Computed values

Task: estimate the DFT-r2SCAN result for Zr4Co7Sn4 (I-42m) (elements: metals) (remark: another defect is cheaper).
Answer: energy of the cheapest swap of two unlike atoms 2.85 eV

Task: estimate the r2SCANh result for K3LiMo6Se8 (P-1).
Answer: net moment 0.00 μB per atom

Q: What does DFT-r2SCAN give for Mg2Ti3Ta4N9 (R-3m)?
A: The largest atomic moment is 0.42 μB, the magnetisation is 0.03 T, the size of the spin polarisation at Fermi level is 16 % and the lead of parallel spins over the best other order is -6 meV per magnetic atom.

Q: What does DFT-PBEsol give for TbFeSi (P4/nmm)?
A: The volume is 17.2 Å³ per atom.

Q: What does DFT-r2SCAN give for the (001) surface of Rb2Ti2Nb5O10 (I4/mmm)?
A: The surface energy is 0.16 J/m².

Q: What does DFT-r2SCAN give for Mn6Fe4Ge3Si3 (P-62m)?
A: The volume is 12.9 Å³ per atom.

Q: What does a hydrogen-like model (on r2SCAN+rVV10's band mass) give for substitutional La on the Mg site (La(Mg)) in Mg4N2S (Pnma) (remark: a hydrogen-like estimate)?
A: The defect's deepest level by HSE06, from the nearer band edge is 0.01 eV and the La's donor level below the conduction-band bottom, by HSE06 is 0.01 eV.

Task: estimate the r2SCAN+rVV10 result for Pa2O3(OH)4·5H2O (C2).
Answer: energy of formation -1.70 eV per atom

Task: estimate the DFT-r2SCAN result for the (3 3 1) face of ZrNi4In (F-43m).
Answer: surface energy 2.03 J/m²

Task: estimate the DFT-r2SCAN result for TaCoGe (Pnma).
Answer: volume 13.8 Å³ per atom

Q: What does DFT-r2SCAN give for the (0 1 0) face of Ag7(SeO4)4 (Pm) (slab: large)?
A: The adsorption energy of OH by r2SCAN is 1.24 eV, the adsorption energy of OOH by r2SCAN is 4.30 eV and the adsorption energy of OH less that of OOH by r2SCAN is -3.06 eV.

Task: estimate the DFT-r2SCAN result for TaPd8Cu6 (P-31m).
Answer: net moment 0.00 μB per atom

Q: What does the study of adsorption in BEEF-vdW (on RPBE's structures) give for the (0001) face of Hf5Ti2Sn2N6 (P-3m1) (slab: large)?
A: The spread of the adsorption energy of H over BEEF-vdW's ensemble is 0.08 eV, the spread of the adsorption energy of OH over BEEF-vdW's ensemble is 0.14 eV and the spread of the adsorption energy of H less that of OH over BEEF-vdW's ensemble is 0.12 eV.

Q: What does r2SCAN+rVV10 give for emplectite BiCuS2?
A: The density is 6.48 g/cm³, the energy above competing phases is -3 meV/atom and the cohesive energy is 3.58 eV/atom.
In the lab, it shows a density of 6.38 g/cm³ (emplectite, 298 K, specific gravity).

Task: estimate the DFT-r2SCAN result for Bi2Mg9O9 (Cmme).
Answer: volume 12.9 Å³ per atom

Task: estimate the DFT-r2SCAN result for BaTa8Se5 (Cmmm).
Answer: density 10.96 g/cm³, energy above competing phases 60 meV/atom, cohesive energy 6.33 eV/atom and states at Fermi level 0.55 per eV per atom